compound	space group	case	functional	remark	formation enthalpy [eV]
La3AlTiS7	P63	neutral Ti vacancy, Ti-rich	DFT-r2SCAN	-	1.24
CdP2	Pna21	neutral P vacancy, site 4a at 0.01 0.73 0.15, P-rich	DFT-r2SCAN	-	2.34
PdCu<sub>4</sub>	P4<sub>2</sub>/m, #84	neutral vacant palladium site, Pd-rich	DFT-r2SCAN	-	1.62
Sr2ZnGe2O7	P-421m	neutral Zn vacancy, Zn-rich	DFT-r2SCAN	-	6.78
MgSiO<sub>3</sub> (magnesium metasilicate)	Pbca, #61	neutral vacant magnesium site, site 8c at 0.14 0.12 0.51, Mg-rich	DFT-r2SCAN	-	9.81
full-Heusler Co<sub>2</sub>MnGe	-	neutral vacant germanium site, Ge-rich	DFT-r2SCAN	ends as Co on Ge's site beside a vacancy of Co	2.10
AgCd2GaTe4	I-42m	neutral Cd vacancy, Cd-rich	r²SCAN+rVV10	-	2.13
CaPdF<sub>6</sub>	R-3, #148	neutral vacant calcium site, Ca-rich	DFT-r2SCAN	-	13.90
SrRh2As2	I4/mmm	neutral Sr vacancy, Sr-rich	DFT-r2SCAN	-	2.40
InBi (indium bismuthide)	P4/nmm, #129	neutral vacant bismuth site, Bi-rich	r²SCAN+rVV10	-	1.12
β-erbium disilicate	-	neutral vacant oxygen site, site 2c at 0 0 0.5, O-rich	DFT-r2SCAN	-	6.03
Cu<sub>2</sub>HgIn<sub>2</sub>S<sub>5</sub>	Cm, #8	neutral vacant sulfur site, site 2a at 0.9 0 0.12, S-rich	DFT-r2SCAN	-	1.37
2H-molybdenum disulfide	P6<sub>3</sub>/mmc, #194	neutral vacant molybdenum site, Mo-rich	r²SCAN+rVV10	-	7.33
NaGeTaO<sub>5</sub>	C2/c, #15	neutral vacant oxygen site, site 8f at 0.2 0.44 0.91, O-rich	DFT-r2SCAN	-	3.96
Zn<sub>4</sub>P<sub>6</sub>ON<sub>12</sub>	I-43m, #217	neutral vacant zinc site, Zn-rich	DFT-r2SCAN	-	5.54
Ni2W(CN)8	I4/mcm	neutral Ni vacancy (VNi), Ni-rich	DFT-r2SCAN	-	5.00